Simulation summary

crystal  space group  method  remark  total magnetic moment per atom [μB per atom]
orthorhombic N$_{4}$V$_{3}$Zr  Cmmm, orthorhombic  PBEsol  not the ground state  0.13